DFT results

crystal	system	theory	remark	log10 of the site-normalised net rate (s⁻¹) at 150 °C, parallel reactions not considered	log10 of the site-normalised net rate (s⁻¹) at 250 °C, parallel reactions not considered	log10 of the site-normalised net rate (s⁻¹) at 350 °C, parallel reactions not considered
amorphous SiO<sub>2</sub> surface with an OH density of 4.1 nm⁻²	reaction O-[C3H9Si]* + MoCp2H2 → O-MoH(C5H5)2* + [C3H9Si]H (MoCp2H2 = bis(cyclopentadienyl)dihydridomolybdenum) at a full inhibitor layer of (dimethylamino)trimethylsilane (bound by SiMe3(NMe2) + H* → SiC3H9* + C2H7N; 2.8 per nm²), less one molecule per cell,, 1.45 nm² cell, gas at 10 Pa	transition-state theory on r²SCAN+rVV10	not checked against measurements; from a constrained structure, not a true saddle; one patch of a glass that a learned potential made; the slab has a lower form; with estimated vibrations	-30.9	-25.1	-21.1